Calculated properties

Task: estimate the transition-state theory on HSE06-D3(BJ)//r2SCAN+rVV10 with a ωB97M-V cluster correction result for the reaction SiH4(g) → SiH3* + H* (dissociative adsorption) at two bonded surface atoms (bare Si and bare Si) on H-covered Si(110) surface, apart from the reacting sites (surface supercell of 1.25 nm²) (remark: r2SCAN+rVV10 missed its lab check on barriers).
Answer: log10 of the rate constant of crossing the barrier in s⁻¹ (from the adsorbed state, 800 °C) 9.7 and log10 of the rate constant of crossing the barrier in s⁻¹ (from the adsorbed state, 1000 °C) 10.1